bare RuAl(110), W atom (in Cl3OW; bonded to O and 3 Cl, and to 2 Ru and Al of the surface) of reacted WOCl4 (split into Cl3OW (on Al and Ru) and Cl (on Al and Ru)), coverage 1.00 per nm² | r2SCAN+rVV10 (remark: other products may be lower) | height above the adsorbate-free surface's top heavy atom 2.1 Å
SiO2 on Si(001) (model 3), Si dangling bond (backed by three Si) (charge 0; spin moment 1 μB; 0.9 Å into the Si from the interface; nearest its centre are Si at 0.0 Å, Si at 2.3 Å and Si at 2.4 Å) in a stack | PBEsol on HSE06 geometries (remark: atoms' shifts narrowly missed their lab check; one small model of the interface) | initial-state Si 2p binding-energy shift caused by the defect (mean over 2 atoms 3.4 Å from the defect's centre) 0.03 eV | initial-state O 1s binding-energy shift caused by the defect (one atom 3.7 Å from the defect's centre) 0.02 eV | initial-state Si 2p binding-energy shift caused by the defect (mean over 2 atoms 3.8 Å from the defect's centre) 0.01 eV | initial-state Si 2p binding-energy shift caused by the defect (mean over 3 atoms 4.0 Å from the defect's centre) 0.00 eV | initial-state Si 2p binding-energy shift caused by the defect (mean over 3 atoms 4.1 Å from the defect's centre) 0.00 eV
an interstitial O2 molecule in amorphous In-Zn oxide (In:Zn = 5:1), at a site beside a void where it rests at charge 0 as a triplet O2 molecule, with O bonded to In at 2.37 Å, In at 2.44 Å, and O bonded to no metal | DFT-r2SCAN (remark: a learned potential made the glass; not checked against measurements, and a related check on crystals missed; one site in one model; in a larger cell the conduction band may take its electrons; includes a lasting rearrangement of the glass) | effective correlation energy U 0.26 eV
the gas-phase reaction InCl2(NEtMe) → InHCl2 + MeN=CHMe | transition-state theory on ωB97M(2)//PBE0-D3(BJ) (remark: not checked against measurements) | log10 of the high-pressure rate constant in s⁻¹ (200 °C) -3.7 | log10 of the high-pressure rate constant in s⁻¹ (300 °C) -0.7 | log10 of the high-pressure rate constant in s⁻¹ (400 °C) 1.4
O-site-doped ZnO (P63mc, [I]/([I]+[O]) = 2.78%, N_I = 1.2×10²¹ cm⁻³), neutral dopants in a periodic supercell, undoped r2SCAN lattice parameters, without SOC | DFT-r2SCAN (remark: the same calculation in HSE06 missed its lab check) | calculated change in the band gap (undoped host with as many electrons in jellium) -0.025 eV | rise of the absorption edge (undoped host with as many electrons in jellium) 1.335 eV | optical effective mass (undoped host with as many electrons in jellium) 0.469 m_e | unscreened plasma energy (undoped host with as many electrons in jellium) 1.86 eV
Rh(111) with Ir in a quarter of its top layer | DFT-PBEsol (remark: the added element's arrangement is assumed) | work function 5.40 eV
amorphous In-Ga-Zn-O (In:Ga:Zn = 1:3:6), Zn atom (bonded to 4 O; 3.20 Å from the defect) at interstitial H (charge -1; as H on metal; nearest metals Ga at 1.6 Å, Zn at 2.1 Å, In at 2.7 Å, Zn at 3.2 Å and Ga at 3.3 Å) | DFT-r2SCAN (remark: such values missed their lab check; a learned potential made the glass; usually not the lowest form at this charge; includes a lasting rearrangement of the glass; the sign means little, as η is near 1) | quadrupole coupling C_Q of ⁶⁷Zn -19.9 MHz | field-gradient asymmetry η 0.93
Cl substituting for Co at the coincidence interface of Si-terminated CoSi2(111) with Ru(0001), 1 solute per 0.86 nm², 7:13 surface unit cell match, twist angle 5.2°, Ru strain 2% and 2% | DFT-r2SCAN (remark: not checked against measurements; an idealized interface, with no sites tried inside the Ru) | segregation energy from a substitutional site in bulk CoSi2 (negative if bound) (most stable site) -1.00 eV